Computed values

Within r²SCAN, barium pentatitanate (BaTi₅O₁₁) (P2₁/c, #14) is found to have an ε_STH − ε_VBM of 1.73 eV and a stabilisation energy of the self-trapped hole relative to the delocalised hole of 0.634 eV. Within HSE, CaSc2O4 (Pnma) is found to have a calculated direct gap Eg^dir of 5.25 eV, a mass per unit volume of 3.92 g/cc and a decomposition energy ΔEd (compound minus competing phases) of -7 meV per atom. Experiment gives it a density of 3.89 g/cm³. Within r²SCAN, a (011)-oriented surface of tantalum dioxide (TaO₂) (P2₁/c, #14) is found to have a surface energy γ of 1.33 J m⁻². Within r2SCAN+U, O₈W₃ (Pbam, #55) is found to have a net magnetization of 0.00 μ_B/atom. Within TASK, tetragonal calcium tungstate is found to have a calculated bandgap of 5.11 eV. Within r2SCAN+rVV10, CsLaTe2 (R-3m) is found to have an atomic volume of 42.9 A^3/atom. As₂Ca₂Zn(130) (Cmc2₁, #36) was studied in r²SCAN, where its N₂ adsorption energy ΔE_ads in the molecular state from r2SCAN equals -0.24 eV. Within r²SCAN, CoPt₈(301) (I4/mmm, #139) is found to have a surface energy γ of 1.73 J m⁻². Li on Hg's site in stannite Cu2HgSnSe4 (I-42m) was studied in a hydrogen-like model (on r2SCAN's band mass) (remark: a hydrogen-like estimate), where its EA − E_VBM of the defect (HSE06) equals 0.12 eV. A Fᵢ center in BeHg₄Se₅ (I4̄, #82) was studied in a hydrogen-like model (on r2SCAN+rVV10's band mass) (remark: a hydrogen-like estimate), where its acceptor ionisation energy (EA − EV) equals 0.01 eV and its deepest defect transition level, from the nearer of the VBM and CBM equals 0.01 eV. Within r²SCAN, BaO₈Ru₂(110) (C2/m, #12) (remark: on (110), next to O) is found to have a r2SCAN energy of H₂ fragments coadsorbed on neighboring sites of -2.29 eV. Al₂OY₄ (I4/mmm, #139) was studied in r2SCAN+rVV10, where its mass per unit volume equals 4.22 g/cc, its decomposition energy ΔEd (compound minus competing phases) equals 78 meV per atom, its atomisation energy per atom equals 5.10 eV/atom and its density of states at the Fermi level equals 0.35 per eV per atom.